Computed values

| formula | symmetry | functional | remark | net moment [μB per atom] |
|---|---|---|---|---|
| AsMg₃Sb | C2/c | r²SCAN+rVV10 | - | 0.00 |
| ThOF2 | P21/c | DFT-PBE | - | 0.00 |
| FeMnO₇Sr₃ | I4mm | DFT-r2SCAN | the magnetic order is undecided | 0.00 |
| fluorosilane (SiH₃F) | Cmc2₁ | optB86b-vdW | - | 0.00 |